Task: estimate the DFT-r2SCAN result for orthorhombic NbO4Ru (Cmmm) (+1% biaxial strain in the (010) plane, other dimensions held).
Answer: mean distance to the nearest neighbour 2.015 Å, shortest distance from O to its first shell of neighbours 2.003 Å and longest distance from O to its first shell of neighbours 2.038 Å

Task: estimate the DFT-PBEsol result for tetragonal ClIInNa (P4/mmm) (on the lattice of NaLiClI).
Answer: mean distance to the nearest neighbour 2.855 Å and mean distance from the In site to its 6 nearest neighbours 2.914 Å